Simulation summary

Formula; Symmetry; System; Theory; Remark; Density of states within about 0.4 eV of the Fermi level [states/eV per atom]
Hf₃Ti₂N₅; R-3m, No. 166; Zr_Hf (site 1 of 2), 16.7% Zr; r2SCAN; -; 0.362
Ge; I4₁/amd, No. 141; under +0.5% of biaxial strain in the (001) plane; LDA; -; 0.030
BaCaAu₂Si₂; Pmm2, No. 25; V_Ca×, 24-atom cell; PBEsol; -; 0.530
Fe₅Co₃; Im-3m, No. 229; -; PBEsol; doubtful; 0.611